DFT results

BaMnO₂At in Cmcm; r²SCAN+U+rVV10; CBM effective mass 2.60 m₀
Hf2Pt9Ga in P4/mmm; r2SCAN meta-GGA; shortest Pt–Ga distance 2.79 Å; nearest-neighbour spacing d(Pt–Pt) 2.79 Å; shortest Hf–Pt distance 2.80 Å
Cs₂CuRuCl₆ in P3̄m1; r²SCAN+rVV10; free-carrier plasma frequency 0.30 eV; rms band velocity at the Fermi level 0.85 ×10⁵ m/s; resistivity–mean free path product (ρλ) 525 ×10⁻¹⁶ Ω m²; lowest plasma frequency ωp 0.22 eV; maximum plasma energy ħω_p 0.42 eV; electrical resistivity times electron mean free path (ρ·λ) for transport along the best axis 309 ×10⁻¹⁶ Ω m²
Ba₄Gd₂Cd₃S₁₀ in Cmc2₁; r²SCAN+rVV10; electron DOS effective mass 0.62 m₀; conduction band effective density of states Nc at 300 K 1.2e+19 per cm³; energy difference from the first conduction band to the next with the same spin 0.00 eV; effective mass of holes 1.4 m₀; density of states effective mass of holes 2.2 m₀; effective valence band density of states (300 K) 8.5e+19 per cm³
Hf₄NbC₅ in R3̄m; r2SCAN meta-GGA; mean Bader charge on hafnium atoms 2.06 e; mean Bader charge on niobium atoms 1.88 e; mean Bader charge on carbon atoms -2.02 e
KRhF₆ in R3̄; r2SCAN meta-GGA; average QTAIM atomic volume of K 19.1 Å3; average QTAIM atomic volume of Rh 9.4 Å3; average QTAIM atomic volume of F 14.4 Å3
cavoite (CaV₃O₇); r²SCAN+U; V 3d PDOS per atom integrated over occupied states 3.0; V 3d-band center vs. VBM (occupied states) -3.48 eV; O 2p PDOS per atom integrated over occupied states 4.9; O 2p-band center vs. VBM (occupied states) -3.97 eV
V₂IrN in R3m; r2SCAN meta-GGA; L* value 85; redness (a*) -1; CIELAB b* -1; chroma (C*ab) 2
BaIn₂GaGe in Imm2; r2SCAN meta-GGA; Ga 4s PDOS per atom integrated over occupied states 1.4; EF-referenced center of mass of the occupied Ga 4s partial DOS -5.72 eV; Ga 4p PDOS per atom integrated over occupied states 2.1; EF-referenced center of mass of the occupied Ga 4p partial DOS -3.20 eV; Ge 4s PDOS per atom integrated over occupied states 1.4; EF-referenced center of mass of the occupied Ge 4s partial DOS -8.73 eV
TiRh₄Zn₃ in P4/mmm; r2SCAN meta-GGA; volume 13.5 A^3/atom
Fe3BO6 in Pnma; r²SCAN+U; energy separation to the next valence band of the same spin 0.23 eV
In4Bi in Cmce; r²SCAN+rVV10; width of the hyperbolic region 0.00 eV; average interband contribution to Im(ε) in the 800–2500 nm range 73